First-principles data

When the (11-20) rhombohedral SnGe4S2Te3 surface in R3m (d_slab = 4.1 Å) is calculated with LDA (remark: doubtful: it includes the strain energy of another functional's geometry), the γ_surf is 0.4 J/m².